{"formula": "gas-phase reaction BCl3 + CH3OH → BCl2OCH3 + HCl", "xc": "PBE0-D3(BJ)//ωB97X-D3(BJ)", "remark": "the same calculation in ωB97M-V missed its lab check on activation energies", "ΔH‡(298 K) relative to separated reactants on the singlet surface [kJ mol⁻¹]": 14.2}
{"formula": "the gas-phase reaction Al(dmap)(CH3)2 → Al(CH3N(CH3)CH2CH(CH2)O)(CH3) + CH4", "case": "dmap: 1-dimethylamino-2-propoxide", "xc": "RPBE//PBE0-D3(BJ)", "remark": "the same calculation in ωB97M-V missed its lab check on main-group barriers", "activation enthalpy at 298 K (one step) [kJ mol⁻¹]": 260.2}
{"formula": "gas-phase reaction VO(OtBu)3 → VO(OH)(OtBu)2 + Me2C=CH2", "xc": "CCSD(T)//PBE0-D3(BJ)", "remark": "not checked against measurements", "enthalpy of activation at 298 K (one step) [kJ mol⁻¹]": 228.9}
{"formula": "gas-phase reaction AlI3 + H2S → AlI2(SH) + HI", "xc": "r²SCAN-D4//PBE0-D3(BJ)", "remark": "not checked against measurements; the saddle lies below the separated products; the barrier from the reactants' complex may be much higher", "H_TS − ΣH(separated reactants) at 298 K, one step [kJ mol⁻¹]": 8.8}